[r²SCAN ΔSCF] InGaZnO4 in a low-density amorphous state at 4.75 g/cm³, Zn atom (neighbours O at 1.84, 1.90 and 1.95 Å; nearest metal In at 2.89 Å; 2.28 Å from the defect) at an O vacancy (charge +2; the missing O was bonded to 1 In, 1 Ga and 1 Zn; nearest metals Zn at 2.3 Å, In at 3.3 Å, Ga at 3.3 Å and In at 3.6 Å) (remark: not checked against measurements; a learned potential made the glass; without the cell's charged background, about 0.2 eV higher per unit of positive charge): E_B(Zn 2p) − ⟨E_B(Zn 2p, defect-free film)⟩ = 0.65 eV
[optB88-vdW//r²SCAN+rVV10] methylated amorphous SiO2 with 2.8 Si-CH3/nm² and 1.4 OH/nm² (model of SiOCH), reaction Mo(PhEt)2 → Mo(PhEt)* + PhEt (Mo(PhEt)2 = bis(ethylbenzene)molybdenum), cell footprint 1.45 nm² (remark: not checked against measurements; one patch of a glass that a learned potential made; the slab may have a lower form): ΔE_rxn (separated reactants → adsorbed products) = 1.21 eV, overall energy change of reaction from isolated reactants to isolated products = 2.04 eV, desorption energy E_des of the gas-phase product = 0.83 eV